{"formula": "ordered SnTe0.25Se0.75", "sg": "No. 221", "xc": "DFT (PBE)", "remark": "doubtful: the cell and its end members may not have kept one structure", "ΔE_mix vs. Fm-3m SnTe and Fm-3m SnSe [meV/atom]": 22.97}